First-principles data

B1 Na2 O3 Rb1 [Pmmn] by r2SCAN meta-GGA → electron effective mass me* along the b direction 0.38 mₑ, me* along c 0.51 mₑ, electron effective mass along the a axis 0.55 mₑ
Au1 Cl1 Te2 [Cmcm] by r2SCAN+rVV10 → reflectance at 450 nm 46 %, reflectance at 550 nm 50 %, reflectance at 633 nm 48 %, reflectance at 650 nm 47 %
NiRhPt2 [Cmmm] by r2SCAN meta-GGA → ρλ along the worst axis 6.96 ×10⁻¹⁶ Ω m², spin polarization of the current 7 %
CsHgScSe3 [Cmcm] by r2SCAN+rVV10 → electron DOS effective mass 1.1 mₑ, CB effective density of states at 300 K 3e+19 per cm³, CB1–CB2 separation 0.00 eV, hole effective mass mp* 0.58 mₑ, m*_DOS,h 1.1 mₑ, effective DOS Nv (T = 300 K) 2.9e+19 per cm³